formula & space group & system & functional & remark & result \\
\hline
KMgH$_3$ & Pm$\bar{3}$m & n-type conduction & r2SCAN + spin-orbit coupling & - & Seebeck coefficient at 600 K (doping 1e+18 per cm³) -455 μV/K; Seebeck coefficient at 600 K (doping 1e+19 per cm³) -262 μV/K; Seebeck coefficient at 600 K (doping 1e+20 per cm³) -98 μV/K \\
Dy$_2$O$_2$(CN$_2$) & P$\bar{3}$m1 & n-type conduction & r2SCAN + spin-orbit coupling & - & Seebeck coefficient at 600 K (doping 1e+18 per cm³) -561 μV/K; Seebeck coefficient at 600 K (doping 1e+19 per cm³) -365 μV/K; Seebeck coefficient at 600 K (doping 1e+20 per cm³) -186 μV/K; Seebeck coefficient at 600 K (doping 1e+21 per cm³) -92 μV/K \\
Ba$_3$Ir$_2$H$_{12}$ & P$\bar{3}$m1 & hole-type charge carriers & r2SCAN + spin-orbit coupling & The holes are so heavy that they may hop rather than move in bands, which the calculation assumes & Seebeck coefficient at 600 K (doping 1e+18 per cm³) 824 μV/K; Seebeck coefficient at 600 K (doping 1e+19 per cm³) 625 μV/K; Seebeck coefficient at 600 K (doping 1e+20 per cm³) 427 μV/K; Seebeck coefficient at 600 K (doping 1e+21 per cm³) 227 μV/K \\
BeP$_2$ & C2/c & n-type conduction & r2SCAN + spin-orbit coupling & The undoped crystal's own electrons and holes change the coefficient by 10 μV/K or more up to 10¹⁸ per cm³ at 900 K, and the second set's often at heavier doping and lower temperature too. Those values hang on the gap, and on giving electrons and holes the same relaxation time. r2SCAN usually makes a gap too narrow. HSE06 gives these bands a gap of 1.53 eV & Seebeck coefficient at 600 K (doping 1e+18 per cm³) -631 μV/K; Seebeck coefficient at 600 K (doping 1e+19 per cm³) -434 μV/K; Seebeck coefficient at 600 K (doping 1e+20 per cm³) -242 μV/K; Seebeck coefficient at 600 K (doping 1e+21 per cm³) -95 μV/K \\
BiP$_3$O$_9$ & C222$_1$ & hole-type charge carriers & HSE06 + spin-orbit coupling & - & Seebeck coefficient at 600 K (doping 1e+18 per cm³) 781 μV/K; Seebeck coefficient at 600 K (doping 1e+19 per cm³) 583 μV/K; Seebeck coefficient at 600 K (doping 1e+20 per cm³) 384 μV/K; Seebeck coefficient at 600 K (doping 1e+21 per cm³) 186 μV/K \\
BiRhS & P2$_1$3 & hole-type charge carriers & HSE06 + spin-orbit coupling & - & Seebeck coefficient at 600 K (doping 1e+18 per cm³) 601 μV/K; Seebeck coefficient at 600 K (doping 1e+19 per cm³) 420 μV/K; Seebeck coefficient at 600 K (doping 1e+20 per cm³) 230 μV/K; Seebeck coefficient at 600 K (doping 1e+21 per cm³) 83 μV/K \\
InAl$_3$(BO$_3$)$_4$ & R32 & n-type conduction & r2SCAN + spin-orbit coupling & - & Seebeck coefficient at 600 K (doping 1e+18 per cm³) -513 μV/K; Seebeck coefficient at 600 K (doping 1e+19 per cm³) -317 μV/K; Seebeck coefficient at 600 K (doping 1e+20 per cm³) -140 μV/K; Seebeck coefficient at 600 K (doping 1e+21 per cm³) -37 μV/K \\
RbYTe$_2$ & P6$_3$/mmc & hole-type charge carriers & HSE06 + spin-orbit coupling & - & Seebeck coefficient at 600 K (doping 1e+18 per cm³) 529 μV/K; Seebeck coefficient at 600 K (doping 1e+19 per cm³) 331 μV/K; Seebeck coefficient at 600 K (doping 1e+20 per cm³) 142 μV/K; Seebeck coefficient at 600 K (doping 1e+21 per cm³) 50 μV/K \\
AgInO(SeO$_4$) & C2/c & n-type conduction & r2SCAN + spin-orbit coupling & - & Seebeck coefficient at 600 K (doping 1e+18 per cm³) -448 μV/K; Seebeck coefficient at 600 K (doping 1e+19 per cm³) -254 μV/K; Seebeck coefficient at 600 K (doping 1e+20 per cm³) -94 μV/K \\
pentahydroborite (CaB$_2$O(OH)$_6$·2H$_2$O) & - & n-type conduction & r2SCAN + spin-orbit coupling & - & Seebeck coefficient at 600 K (doping 1e+18 per cm³) -508 μV/K; Seebeck coefficient at 600 K (doping 1e+19 per cm³) -312 μV/K; Seebeck coefficient at 600 K (doping 1e+20 per cm³) -135 μV/K \\
alpha-Na$_2$MgPb & - & n-type conduction & r2SCAN + spin-orbit coupling & The undoped crystal's own electrons and holes change the coefficient by 10 μV/K or more up to 10²⁰ per cm³ at 300 K, up to 10²⁰ at 600 K and up to 10²⁰ at 900 K, and the second set's often at heavier doping and lower temperature too. Those values, of which some even have their sign reversed, hang on the overlap, and on giving electrons and holes the same relaxation time. r2SCAN can close a real gap. HSE06 gives these bands no gap & Seebeck coefficient at 600 K (doping 1e+18 per cm³) -6 μV/K; Seebeck coefficient at 600 K (doping 1e+19 per cm³) -8 μV/K; Seebeck coefficient at 600 K (doping 1e+20 per cm³) -29 μV/K; Seebeck coefficient at 600 K (doping 1e+21 per cm³) -67 μV/K \\
Ba(OH)2·H2O & Pmc21 & electrons & HSE06 + spin-orbit coupling & - & Seebeck coefficient at 600 K (doping 1e+18 per cm³) -495 μV/K; Seebeck coefficient at 600 K (doping 1e+19 per cm³) -300 μV/K; Seebeck coefficient at 600 K (doping 1e+20 per cm³) -126 μV/K \\
CaSeO$_4$ & Cmce & n-type conduction & r2SCAN + spin-orbit coupling & - & Seebeck coefficient at 600 K (doping 1e+18 per cm³) -514 μV/K; Seebeck coefficient at 600 K (doping 1e+19 per cm³) -318 μV/K; Seebeck coefficient at 600 K (doping 1e+20 per cm³) -140 μV/K \\
rock-salt RbF & Fm-3m & holes & r2SCAN + spin-orbit coupling & - & Seebeck coefficient at 600 K (doping 1e+18 per cm³) 976 μV/K; Seebeck coefficient at 600 K (doping 1e+19 per cm³) 778 μV/K; Seebeck coefficient at 600 K (doping 1e+20 per cm³) 579 μV/K; Seebeck coefficient at 600 K (doping 1e+21 per cm³) 381 μV/K \\
Rb$_2$Zn$_3$S$_4$ & Ibam & hole-type charge carriers & r2SCAN + spin-orbit coupling & - & Seebeck coefficient at 600 K (doping 1e+18 per cm³) 785 μV/K; Seebeck coefficient at 600 K (doping 1e+19 per cm³) 587 μV/K; Seebeck coefficient at 600 K (doping 1e+20 per cm³) 389 μV/K; Seebeck coefficient at 600 K (doping 1e+21 per cm³) 194 μV/K \\
Cl4Cs2I2Pd & I4/mmm & electrons as charge carriers & r2SCAN + spin-orbit coupling & The undoped crystal's own electrons and holes change the coefficient by 10 μV/K or more up to 10¹⁹ per cm³ at 900 K, and the second set's often at heavier doping and lower temperature too. Those values hang on the gap, and on giving electrons and holes the same relaxation time. r2SCAN usually makes a gap too narrow. HSE06 gives these bands a gap of 1.30 eV & Seebeck coefficient at 600 K (doping 1e+18 per cm³) -580 μV/K; Seebeck coefficient at 600 K (doping 1e+19 per cm³) -390 μV/K; Seebeck coefficient at 600 K (doping 1e+20 per cm³) -208 μV/K; Seebeck coefficient at 600 K (doping 1e+21 per cm³) -51 μV/K \\
ZnHfO$_3$ & R$\bar{3}$c & n-type conduction & HSE06 + spin-orbit coupling & - & Seebeck coefficient at 600 K (doping 1e+18 per cm³) -469 μV/K; Seebeck coefficient at 600 K (doping 1e+19 per cm³) -274 μV/K; Seebeck coefficient at 600 K (doping 1e+20 per cm³) -108 μV/K \\
FeSi-type RuSi & P2$_1$3 & hole-type charge carriers & r2SCAN + spin-orbit coupling & The undoped crystal's own electrons and holes change the coefficient by 10 μV/K or more up to 10¹⁹ per cm³ at 300 K, up to 10²¹ at 600 K and up to 10²¹ at 900 K, and the second set's often at heavier doping and lower temperature too. Those values, of which some even have their sign reversed, hang on the gap, and on giving electrons and holes the same relaxation time. HSE06 gives these bands a gap of 0.64 eV & Seebeck coefficient at 600 K (doping 1e+18 per cm³) -67 μV/K; Seebeck coefficient at 600 K (doping 1e+19 per cm³) -59 μV/K; Seebeck coefficient at 600 K (doping 1e+20 per cm³) 25 μV/K; Seebeck coefficient at 600 K (doping 1e+21 per cm³) 183 μV/K \\
Ba$_2$Se$_3$S & P1 & hole-type charge carriers & r2SCAN + spin-orbit coupling & The undoped crystal's own electrons and holes change the coefficient by 10 μV/K or more up to 10¹⁹ per cm³ at 900 K, and the second set's often at heavier doping and lower temperature too. Those values, of which some even have their sign reversed, hang on the gap, and on giving electrons and holes the same relaxation time. r2SCAN usually makes a gap too narrow. HSE06 gives these bands a gap of 1.67 eV & Seebeck coefficient at 600 K (doping 1e+18 per cm³) 666 μV/K; Seebeck coefficient at 600 K (doping 1e+19 per cm³) 468 μV/K; Seebeck coefficient at 600 K (doping 1e+20 per cm³) 272 μV/K; Seebeck coefficient at 600 K (doping 1e+21 per cm³) 102 μV/K \\
InS & R3m & electrons & r2SCAN + spin-orbit coupling & - & Seebeck coefficient at 600 K (doping 1e+18 per cm³) -369 μV/K; Seebeck coefficient at 600 K (doping 1e+19 per cm³) -183 μV/K; Seebeck coefficient at 600 K (doping 1e+20 per cm³) -66 μV/K \\
MgZnSe2 & P-4m2 & electrons & HSE06 + spin-orbit coupling & - & Seebeck coefficient at 600 K (doping 1e+18 per cm³) -359 μV/K; Seebeck coefficient at 600 K (doping 1e+19 per cm³) -174 μV/K; Seebeck coefficient at 600 K (doping 1e+20 per cm³) -53 μV/K \\
BaGeB$_2$S$_6$ & P1 & hole-type charge carriers & HSE06 + spin-orbit coupling & - & Seebeck coefficient at 600 K (doping 1e+18 per cm³) 766 μV/K; Seebeck coefficient at 600 K (doping 1e+19 per cm³) 567 μV/K; Seebeck coefficient at 600 K (doping 1e+20 per cm³) 369 μV/K; Seebeck coefficient at 600 K (doping 1e+21 per cm³) 170 μV/K \\
RhBi2 & P21/c & electrons & r2SCAN + spin-orbit coupling & The undoped crystal's own electrons and holes change the coefficient by 10 μV/K or more up to 10²⁰ per cm³ at 300 K, up to 10²⁰ at 600 K and up to 10²¹ at 900 K, and the second set's often at heavier doping and lower temperature too. Those values, of which some even have their sign reversed, hang on the overlap, and on giving electrons and holes the same relaxation time. HSE06 gives these bands no gap & Seebeck coefficient at 600 K (doping 1e+18 per cm³) 0 μV/K; Seebeck coefficient at 600 K (doping 1e+19 per cm³) -2 μV/K; Seebeck coefficient at 600 K (doping 1e+20 per cm³) -24 μV/K; Seebeck coefficient at 600 K (doping 1e+21 per cm³) -79 μV/K \\
MgHg$_2$CdS$_4$ & I$\bar{4}$2m & n-type conduction & r2SCAN + spin-orbit coupling & - & Seebeck coefficient at 600 K (doping 1e+18 per cm³) -344 μV/K; Seebeck coefficient at 600 K (doping 1e+19 per cm³) -163 μV/K; Seebeck coefficient at 600 K (doping 1e+20 per cm³) -53 μV/K \\
SrGaSbO5 & C2/c & electrons & r2SCAN + spin-orbit coupling & - & Seebeck coefficient at 600 K (doping 1e+18 per cm³) -448 μV/K; Seebeck coefficient at 600 K (doping 1e+19 per cm³) -254 μV/K; Seebeck coefficient at 600 K (doping 1e+20 per cm³) -94 μV/K \\
LiB6C & Amm2 & holes & r2SCAN + spin-orbit coupling & - & Seebeck coefficient at 600 K (doping 1e+18 per cm³) 630 μV/K; Seebeck coefficient at 600 K (doping 1e+19 per cm³) 433 μV/K; Seebeck coefficient at 600 K (doping 1e+20 per cm³) 245 μV/K; Seebeck coefficient at 600 K (doping 1e+21 per cm³) 113 μV/K \\
Ba$_2$MgAsP & Cmc2$_1$ & hole-type charge carriers & r2SCAN + spin-orbit coupling & The undoped crystal's own electrons and holes change the coefficient by 10 μV/K or more up to 10¹⁸ per cm³ at 900 K, and the second set's often at heavier doping and lower temperature too. Those values hang on the gap, and on giving electrons and holes the same relaxation time. r2SCAN usually makes a gap too narrow. HSE06 gives these bands a gap of 1.37 eV & Seebeck coefficient at 600 K (doping 1e+18 per cm³) 573 μV/K; Seebeck coefficient at 600 K (doping 1e+19 per cm³) 376 μV/K; Seebeck coefficient at 600 K (doping 1e+20 per cm³) 195 μV/K; Seebeck coefficient at 600 K (doping 1e+21 per cm³) 67 μV/K \\
Sr$_2$GaGeN & P2$_1$/m & hole-type charge carriers & HSE06 + spin-orbit coupling & - & Seebeck coefficient at 600 K (doping 1e+18 per cm³) 428 μV/K; Seebeck coefficient at 600 K (doping 1e+19 per cm³) 323 μV/K; Seebeck coefficient at 600 K (doping 1e+20 per cm³) 150 μV/K; Seebeck coefficient at 600 K (doping 1e+21 per cm³) 33 μV/K \\
β-YF$_3$ & - & n-type conduction & r2SCAN + spin-orbit coupling & - & Seebeck coefficient at 600 K (doping 1e+18 per cm³) -792 μV/K; Seebeck coefficient at 600 K (doping 1e+19 per cm³) -594 μV/K; Seebeck coefficient at 600 K (doping 1e+20 per cm³) -396 μV/K; Seebeck coefficient at 600 K (doping 1e+21 per cm³) -200 μV/K \\
Cu$_2$CdSnTe$_3$S & Cm & hole-type charge carriers & r2SCAN + spin-orbit coupling & The undoped crystal's own electrons and holes change the coefficient by 10 μV/K or more up to 10¹⁸ per cm³ at 300 K, up to 10¹⁹ at 600 K and up to 10²⁰ at 900 K, and the second set's often at heavier doping and lower temperature too. Those values, of which some even have their sign reversed, hang on the gap, and on giving electrons and holes the same relaxation time. r2SCAN usually makes a gap too narrow. HSE06 gives these bands a gap of 0.62 eV & Seebeck coefficient at 600 K (doping 1e+18 per cm³) -66 μV/K; Seebeck coefficient at 600 K (doping 1e+19 per cm³) 95 μV/K; Seebeck coefficient at 600 K (doping 1e+20 per cm³) 190 μV/K; Seebeck coefficient at 600 K (doping 1e+21 per cm³) 91 μV/K \\
chalcopyrite AgAlS$_2$ & - & hole-type charge carriers & HSE06 + spin-orbit coupling & - & Seebeck coefficient at 600 K (doping 1e+18 per cm³) 799 μV/K; Seebeck coefficient at 600 K (doping 1e+19 per cm³) 600 μV/K; Seebeck coefficient at 600 K (doping 1e+20 per cm³) 402 μV/K; Seebeck coefficient at 600 K (doping 1e+21 per cm³) 202 μV/K \\
scheelite-type SrZnF$_4$ & - & hole-type charge carriers & r2SCAN + spin-orbit coupling & The holes are so heavy that they may hop rather than move in bands, which the calculation assumes & Seebeck coefficient at 600 K (doping 1e+18 per cm³) 857 μV/K; Seebeck coefficient at 600 K (doping 1e+19 per cm³) 659 μV/K; Seebeck coefficient at 600 K (doping 1e+20 per cm³) 461 μV/K; Seebeck coefficient at 600 K (doping 1e+21 per cm³) 263 μV/K \\